At the RPBE on r2SCAN geometries level, a recoil event initiated on the nitrogen sublattice of silicon nitride (β-Si3N4 structure, on a threefold axis, bonded to 3 Si, 182-atom cell at 0 K, kicked along [-0.01 0.26 -0.26 -1], 64° from pointing at a bonded neighbour, on a line that passes 1.5 Å from the N atom 2.4 Å ahead, one trajectory after a recoil of 17.2 eV) (remark: not checked against measurements) shows a stored energy of the relaxed damage of 7.75 eV.